[PET-MAD-S 1.6 (machine-learned potential)] Ta3TiV4Si4 (space group I4mm): transverse acoustic velocity vT in polycrystalline form = 2.614 km s⁻¹, Debye temperature from elastic constants = 359.3 K
[MACE-MPA-0 (machine-learned potential)] monoclinic La4CuPdSn8 (space group Cm): transverse acoustic velocity vT in polycrystalline form = 2.121 km s⁻¹, Debye temperature from elastic constants = 233.8 K